DFT results

| crystal | symmetry | functional | remark | formation energy from the elements [eV per atom] |
|---|---|---|---|---|
| PbZnSe2 | No. 187 | PBE+D3 | doubtful: it includes the strain energy of another functional's geometry | -0.4 |